Simulation summary

We ran PBEsol on the (100) facet of hafnium nickel germanide Hf3NiGe2 (Pnma) (film thickness 10.6 Å) and found that its density of states within about 0.2 eV of the Fermi level is 0.682 states/eV per atom.
When a Rh dopant on a Ni site in barium nickel oxide BaNiO2 (Cmcm) (1 out of 8) is calculated with r²SCAN, the net spin moment of the cell is 1 μB and the largest spin moment on one atom is 0.383 μB.